Calculated properties

With WC, we obtain for Ta on the Mo site in a sheet of MoS2 (1/12 substitution) an electron work function of 5.97 eV. With vdW-DF2, we obtain for a thin (100)-oriented layer of TiSe (approx. thickness 10 Å, S instead of the outermost Se) an electron work function of 4.72 eV. With PBE+D3(BJ), we obtain for a sheet of ZrVS2Se2 in Pm (1 layer) (remark: doubtful) an electron work function of 5.42 eV. Calculations on a thin (110)-oriented layer of CoSi (approx. thickness 10 Å, Ir instead of the outermost Co) with LDA (remark: doubtful) yield an electron work function of 4.68 eV. With PBEsol, we obtain for the (101) surface of tetragonal Fe2B in I4/mcm (d_slab = 4.8 Å) an electron work function of 4.46 eV. When Fe2B (I4/mcm) is measured, the work function is 3.3 eV. Calculations on the (100) surface of Fe2BaS4 in I4/m (d_slab = 3.6 Å) with LDA (remark: doubtful) yield an electron work function of 4.51 eV. With PBEsol, we obtain for a thin (001)-oriented layer of Hf3C2N (approx. thickness 14 Å, P instead of the outermost C) an electron work function of 4.56 eV. With PBEsol, we obtain for the (001) surface of fcc Ag (d_slab = 16.2 Å) an electron work function of 4.38 eV. When it is measured, the work function is 4.64 eV (fcc, single crystal, (001) face). Calculations on the (0001) surface of C40 NbSi2 in P6222 (8.8 Å film) with PBE yield an electron work function of 4.00 eV. Measurements on NbSi2 (P6222) find a work function of 4.19 eV (298 K). Calculations on the (101) surface of CuO in P42/mmc (7.7 Å film) with PBEsol yield an electron work function of 5.10 eV. Experimentally, CuO (C2/c) has a work function of 5.34 eV (photoemission). Calculations on the (001) surface of Ta in Im-3m (d_slab = 13.3 Å) with PBEsol yield an electron work function of 3.88 eV. Measurements on the (001) surface of Ta (Im-3m) find a work function of 4.15 eV (single crystal, (001) face). With r²SCAN, we obtain for a thin (100)-oriented layer of BiSn (approx. thickness 9 Å, In instead of the outermost Sn) an electron work function of 4.20 eV. Calculations on an atomically thin sheet of WTaS4 in Pmma (1 layer thick) with r²SCAN+SOC yield an electron work function of 5.96 eV. With r²SCAN+SOC, we obtain for a thin (10-10)-oriented layer of NbN (with a thickness of about 8 Å) an electron work function of 3.69 eV. Calculations on the (010) surface of TiNb2HfC4 in C2/m (d_slab = 7.9 Å) with LDA yield an electron work function of 4.06 eV. Calculations on the (001) surface of BeInN in Cmce (d_slab = 10.1 Å) with PBEsol yield an electron work function of 4.43 eV. With vdW-DF2, we obtain for the (010) surface of NiCoGeSi in Pmc21 (d_slab = 11.7 Å) an electron work function of 4.18 eV. With PBEsol, we obtain for the (100) surface of Ni3Cr in I4/mmm (d_slab = 6.9 Å) (remark: not the ground state) an electron work function of 4.79 eV. With PBE, we obtain for the (001) surface of cubic ZrN (d_slab = 11.5 Å) an electron work function of 2.29 eV. As measured, ZrN (Fm-3m) has a work function of 3.9 eV. With SCAN, we obtain for the (110) surface of GaLu2Mg in Fm-3m (d_slab = 10.0 Å) an electron work function of 3.94 eV. With MS2, we obtain for the (11-20) surface of MoW6 in R-3 (d_slab = 11.9 Å) an electron work function of 4.50 eV. Calculations on the (110) surface of L10 PtNi (d_slab = 13.3 Å) with vdW-DF-cx yield an electron work function of 5.14 eV. Calculations on an atomically thin sheet of SnNbS2Se2 in Cm (1 layer thick) with PBE+D3(BJ) (remark: doubtful) yield an electron work function of 5.32 eV. Calculations on the (001) surface of LaB12 in Fm-3m (7.6 Å film) with PBE yield an electron work function of 4.62 eV.